Computed values

* La$_{3}$Fe$_{2}$Si$_{2}$N$_{3}$ (space group I4/mmm): r²SCAN formation energy -1.13 eV per atom
* ordered ScMg$_{1.5}$Zn$_{1.5}$ (space group Pm): r²SCAN interband ε2 (0.5 eV) 73, interband ε2 (0.75 eV) 44, interband ε2 (1 eV) 34, interband ε2 (1.25 eV) 28, interband ε2 (1.5 eV) 23, interband ε2 (2 eV) 16